1. Al1 As2 B1 [P4̄m2, #115], +1% equibiaxial strain in (001): PBEsol stiffness matrix element C13 59.95 GPa, stiffness matrix element C33 177.9 GPa, stiffness matrix element C44 72.93 GPa, strain energy 1.839 meV atom⁻¹, average in-plane stress (tensile positive) 1.657 GPa, Hill-averaged Poisson ratio 0.224